Simulation summary

4Hb-TaSe2, sheet, 1 layer / LDA / vacuum work function: 4.9 eV
tetragonal Al2 Bi1 La1 O6 in I-42m, tetragonal / PBE / enthalpy of formation: -2.7 eV atom⁻¹
bcc Ta, (110) surface, 21.1 Å film / PW91 / density of states within about 0.2 eV of the Fermi energy: 1.337 states/eV per atom
trigonal Hg1 Se1 in P3221, trigonal, zinc substituting for mercury (ZnHg), 1 in 12 / HSE06@PBE / computed largest E_g near the Fermi energy: 1.562 eV / computed gap between the highest occupied and lowest unoccupied levels: 1.562 eV [measured: undoped Hg1 Se1 (F-43m): band gap 0.0 eV (zero-gap material)]
orthorhombic O4 Si1 Sn1 in C2221, orthorhombic, (110) surface, 10.2 Å film / PBEsol / average nearest-neighbour interatomic distance: 1.698 Å / distance between the top and bottom atomic planes of the slab: 7.844 Å / min. internuclear distance: 1.604 Å
tetragonal Mg1 O2 Zn1 in P4/mmm, tetragonal / optB86b-vdW / computed largest E_g near the Fermi energy: 1.684 eV / computed gap between the highest occupied and lowest unoccupied levels: 1.684 eV [measured: Mg0.5Zn0.5O (alloy): band gap 4.5 eV (film)]
triclinic Ge1 O8 Si1 Sn1 Ti1 in P1, triclinic / PBEsol / effective mass of electrons: 1.01 mₑ
B2 CoAl in Pm-3m, (110) surface, 7.9 Å film / LDA / computed band gap E_g: 0.0 eV [measured: bulk CoAl (Pm-3m): band gap 0 eV (metallic, no gap)]
CuPt-ordered GaAlAs2 in R3m, (11-20) surface, 8.1 Å film / PET-OMat-S (machine-learned potential) / γ_surf: 0.6 J/m2
monoclinic Ge2 N4 Sn1 in Pm, monoclinic, neutral germanium vacancy (VGe) (site 4 of 4), 28-atom cell, from the pure elements / MS2 (remark: doubtful: it includes the strain energy of another functional's geometry) / formation energy E_f: 7.6 eV
cubic Ag1 Mg1 Ti1 Tl1 in F-43m, cubic, (110) surface, 9.6 Å film / r2SCAN (remark: doubtful) / electronic DOS g(E_F): 0.679 states/eV per atom
tetragonal Ba3 O1 Pb2 S1 Sr3 in I-42m, tetragonal / SevenNet-0 (machine-learned potential) / enthalpy of formation: -1.2 eV atom⁻¹
orthorhombic N2 O1 Zr2 in Pnma, orthorhombic, (001) surface, 4.2 Å film / PBEsol / γ_surf: 2.3 J/m2
tetragonal Ir1 O2 in P42/mnm, tetragonal, gallium substituting for iridium (GaIr), 1 in 8 / PBEsol / lattice parameter a: 4.486 Å / lattice parameter c: 3.145 Å / mean dopant-site bond length (CN = 6): 1.972 Å / atomic volume change ΔΩ/Ω_0: -0.584 %
cubic Al4 Fe1 Hg1 S8 in F-43m, cubic, neutral aluminum vacancy (VAl), 28-atom cell / PBEsol / density of states within about 0.4 eV of the Fermi energy: 0.400 states/eV per atom / electron spin polarization in an energy window around E_F: -13.54 % / net μ_spin per cell: 8.158 Bohr magnetons / largest local magnetic moment (spin contribution): 3.417 Bohr magnetons
monoclinic Hf1 O4 Zr1 in P21/m, monoclinic / PBE / lattice parameter a: 5.262 Å / lattice parameter b: 3.606 Å / lattice parameter c: 7.208 Å / volumetric mass density: 8.104 g/cm3 / average nearest-neighbour interatomic distance: 2.066 Å / β (conventional cell): 90.02 degrees
SnGeSb4Se8 in C2/m, sheet, 2 layers / rVV10 / average nearest-neighbour interatomic distance: 2.857 Å / out-of-plane distance between the outermost atoms: 23.45 Å / average interlayer spacing: 13.04 Å
2H-GaS, sheet, 1 layer / LDA / cleavage energy E_cl: 0.1 J/m2
tetragonal Cd1 S3 Zn2 in I-4m2, tetragonal, (100) surface, 7.9 Å film / PBE / average nearest-neighbour interatomic distance: 2.344 Å / distance between the top and bottom atomic planes of the slab: 6.353 Å / min. internuclear distance: 2.296 Å
monoclinic Hf1 O4 V1 in Pc, monoclinic, (010) surface, 14.8 Å film / PW91 (remark: doubtful: it includes the strain energy of another functional's geometry) / γ_surf: 1.3 J/m2
rhombohedral Mg2 O5 Zn3 in R3m, rhombohedral, sulfur substituting for oxygen (SO) (site 2 of 5), 1 in 15 / PBE / computed largest E_g near the Fermi energy: 1.059 eV / computed gap between the highest occupied and lowest unoccupied levels: 1.059 eV [measured: Zn0.6Mg0.4O (alloy, wurtzite, P63mc): optical gap 4.35 eV (film, 298 K, direct-gap plot, excitonic edge, barrier layer, optical transmittance)]
tetragonal Ag1 Cu3 Li4 S4 in I-42m, tetragonal / PET-OMAD-S (machine-learned potential) / incompressibility: 70 GPa
hexagonal Mo1 N7 W6 in P-6m2, hexagonal, chlorine substituting for nitrogen (ClN) (site 2 of 4), 14.3% Cl / PBE / density of states within about 0.4 eV of the Fermi energy: 0.490 states/eV per atom
Al2AsP in P3m1, neutral P-on-As antisite (site 2 of 3), 48-atom cell / LDA / average outward breathing displacement of the defect's nearest neighbours: -0.055 Å / maximum displacement of a host atom from its unrelaxed position: 0.064 Å
Tc2Al in I4/mmm, neutral Tc vacancy, 27-atom cell, Al-rich / AM05 (remark: doubtful: it includes the strain energy of another functional's geometry) / formation energy E_f: 2.8 eV
ZrTe2 in P-3m1, sheet, 4 layers / LDA / vacuum work function: 5.2 eV
rhombohedral Al2 In1 S6 Sc1 in R3, rhombohedral, mercury substituting for aluminum (HgAl) (site 1 of 2), 1 in 8 / r2SCAN / computed largest E_g near the Fermi energy: 2.155 eV / computed gap between the highest occupied and lowest unoccupied levels: 0.000 eV
HfSiO4 in I41/amd, Sb substituting for Hf, 1 in 6 / PBE / lattice parameter a: 6.642 Å / lattice parameter c: 6.036 Å / mean dopant-site bond length (CN = 8): 2.257 Å / atomic volume change ΔΩ/Ω_0: 1.153 %
gamma-TiAl in P4/mmm, tetragonal, neutral titanium vacancy (VTi), 32-atom cell / PBE / density of states within about 0.4 eV of the Fermi energy: 0.915 states/eV per atom
orthorhombic As1 Ga2 Sb1 in Pmm2, orthorhombic, germanium substituting for antimony (GeSb), under -0.8% of biaxial strain in the (100) plane ({110} on the underlying cubic axes), 12.5% Ge / PBEsol / computed gap between the highest occupied and lowest unoccupied levels: 0.000 eV
Zn2In2Se3S in P4/mmm / LDA / V/N: 20 Å³/atom
L10 NiPd in P4/mmm, tetragonal / PBE / incompressibility: 176 GPa